GaYB2O6 (space group R-3)
functional: DFT (r2SCAN)
calculated band gap: 5.80 eV

Cu13Pd2 (space group P-1), +3% biaxial strain in the (001) plane, other dimensions held
functional: MEAM (force field)
energy relative to the unstrained cell: 20.18 meV/atom
mean in-plane stress, positive in tension: 8.323 GPa